Calculated properties

Q: What does DFT (PBEsol) give for ordered Na<sub>0.5</sub>Li<sub>0.5</sub>Si<sub>2</sub>N<sub>3</sub> (Cm, No. 8)?
A: The average distance from Na to its 5 nearest neighbors is 2.405 angstrom and the average distance from Li to its 5 nearest neighbors is 2.341 angstrom.